GGA-PBEsol run on Al₂In₂B₃N₇ (Imm2, #44) finished: lowest optical phonon at the zone centre (negative if imaginary) = 67.08 cm⁻¹, mean electronic relative permittivity = 6.128, long-wavelength refractive index (mean over directions) = 2.475